DFT results

When a surface Al atom (bonded to 4 O, and to O of the adsorbate; 1.1 Å below the adsorbate-free surface's top heavy atom) beside intact adsorbed acetic acid on bare a-Al2O3 surface (adsorbate coverage of 0.90 per nm²) is calculated with r2SCAN ΔSCF on r2SCAN+rVV10 geometries (remark: one small patch, and a learned potential made the glass; its calibration, in a metal, may not carry over; at best metastable, as a reacted form is lower), the binding energy Eb of the aluminum 2p3/2 level with respect to the vacuum level of the surface without adsorbates (calibrated to one measured line) is 80.39 eV.